{"formula": "OH-terminated amorphous SiO2 (4.1 OH nm⁻²)", "case": "band of the bend of CH bonded to two C and Ru (mixed with the C-C stretch of CH bonded to two C and Ru; the 3rd highest in wavenumber of 4 such; 2 modes per cell) at the reacting site before the step O-H* + O-Ru(C5H5)* → (O)2Ru* + CpH (earlier: RuCp2 binds at O-H and loses Cp as CpH), 1.5 nm² surface cell", "xc": "r2SCAN+rVV10", "remark": "one small patch, and a learned potential made the glass", "share of the named motion in the band [%]": 52}